{"formula": "cubic BeS", "sg": "Pm3̄n", "xc": "PBEsol, quasi-harmonic to first order", "direction-averaged linear CTE at 300 K from PBEsol [×10⁻⁶ K⁻¹]": 4.6, "average linear thermal expansion coefficient from 300 to 1000 K calculated with PBEsol [×10⁻⁶ K⁻¹]": 6.8, "average Grüneisen parameter at 300 K (PBEsol)": 0.58, "(∂P/∂T)_V at 300 K from PBEsol [MPa/K]": 1.01}